Calculated properties

compound  symmetry  method  ΔH$_f$ [eV/atom]
cubic Li$_3$Hg  I4$_1$32  r2SCAN  -0.2
rhombohedral AuOCl  R$\bar{3}$  r2SCAN  -0.3
tetragonal PaAsTe  P4/nmm  r2SCAN+rVV10  -1.0
Li2CaBeN2  P21/c  r2SCANh  -0.8
tetragonal SrEuRu$_4$As$_4$  P4/mmm  r2SCAN  -0.8
cubic HfH$_3$  Fm$\bar{3}$m  r2SCAN  -0.2
rhombohedral VMoF$_6$  R3  r2SCAN+U  -2.9
Ce3Ni6Si2  Im-3m  r2SCAN  -0.6
cubic BaEuAuAs  F$\bar{4}$3m  PBE  -1.0
orthorhombic Ba$_2$HgTe$_3$  Cmcm  r2SCAN+rVV10  -1.4
monoclinic Lu$_2$SbO$_3$Br$_3$  C2/m  r2SCAN+D4  -2.5
HgMo6Se8  R-3  r2SCAN  -0.5